{"formula": "La₂SbO₅", "sg": "P1̄, No. 2", "xc": "r²SCAN+rVV10", "volume [Å³ per atom]": 14.5}
{"formula": "GeW2O7", "sg": "C2/c", "xc": "r²SCAN+U+rVV10", "net magnetic moment [μB per atom]": 0.00}
{"formula": "Li₄CoFeS₄", "sg": "I4̄, No. 82", "xc": "r2SCAN meta-GGA", "net magnetic moment [μB per atom]": 0.10}
{"formula": "Ag₂TaNbTe₅", "sg": "P1, No. 1", "xc": "r²SCAN+rVV10", "density [g/cm³]": 7.85, "energy above competing phases [meV/atom]": 80, "cohesive energy [eV/atom]": 4.05, "states at Fermi level [per eV per atom]": 0.34}
{"formula": "ScPd4Al3", "sg": "R-3m", "xc": "PBEsol+DMFT at 600 K with a fixed double counting, paramagnetic", "paramagnet's gap by DMFT [eV]": 0.0, "mass enhancement by DMFT": 1.01, "electronic heat capacity coefficient γ by DMFT, per formula unit [mJ/(mol K²)]": 7.1, "largest instantaneous local moment along one axis by DMFT [μB]": 0.72, "paramagnet's largest lasting local moment along one axis by DMFT [μB]": 0.02}
{"formula": "NaAgNb₄Br₄F₂₄", "sg": "P1̄, No. 2", "xc": "HSE06 hybrid DFT", "computed band gap [eV]": 0.96}
{"formula": "PdB", "sg": "P3̄m1, No. 164", "xc": "r2SCAN meta-GGA", "formation energy [eV per atom]": -0.04}
{"formula": "Y₃CuO₅", "sg": "P1̄, No. 2", "xc": "r2SCAN meta-GGA", "volume [Å³ per atom]": 14.9}
{"formula": "Sm16AsS15", "sg": "P4/mmm", "xc": "r2SCAN meta-GGA", "remark": "4f moments left out", "net magnetic moment [μB per atom]": 0.00}
{"formula": "TiMoSi₂", "sg": "Pnma, No. 62", "xc": "r2SCAN meta-GGA", "formation energy [eV per atom]": -0.46}
{"formula": "Mg₂SiO₄", "sg": "P3̄m1, No. 164", "case": "(101̄0) facet", "xc": "r2SCAN meta-GGA", "surface energy [J/m²]": 1.64}
{"formula": "Li8Mn3Ge4O15", "sg": "Cm", "case": "transition: Néel", "xc": "HSE06 fit to orders", "Curie-Weiss temperature by the fit to orders in HSE06 [K]": -1011}
{"formula": "YPdGe", "sg": "Pnma, No. 62", "xc": "r2SCAN meta-GGA", "bulk modulus [GPa]": 113}
{"formula": "Ba₄Mn₂Ti₂O₁₁", "sg": "P4₂/mmc, No. 131", "xc": "r2SCAN meta-GGA", "largest altermagnetic splitting [eV]": 0.88, "mean altermagnetic splitting [eV]": 0.336, "lead of the best altermagnetic order over the best other [meV per magnetic atom]": 0.0}
{"formula": "Sr₃PdZn₂Sb₄", "sg": "Cm, No. 8", "case": "nonmagnetic calculation", "xc": "r2SCAN meta-GGA", "density [g/cm³]": 5.90, "cohesive energy [eV/atom]": 3.11, "states at Fermi level [per eV per atom]": 0.148}
{"formula": "TiAg₄", "sg": "I4/m, No. 87", "case": "double counting: fixed, bands: pbesol, kelvin: 600", "xc": "PBEsol+DMFT at 600 K with a fixed double counting, paramagnetic", "paramagnet's gap by DMFT [eV]": 0.0, "mass enhancement by DMFT": 1.52, "electronic heat capacity coefficient γ by DMFT, per formula unit [mJ/(mol K²)]": 12.3, "paramagnet's largest lasting local moment along one axis by DMFT [μB]": 0.58, "largest instantaneous local moment along one axis by DMFT [μB]": 1.80}